Simulation summary

compound & space group & system & theory & remark & net spin on all the B atoms [electrons] & net spin on all the N atoms [electrons] & net spin on all the Si atoms [electrons] \\
\hline
BN & F-43m & Si on B's site, charge 0, spin 1/2, about C3v symmetry & PBEsol on HSE06 geometries & this charge is never the stable one; the cell is far too small for this state & 0.67 & 0.29 & 0.04 \\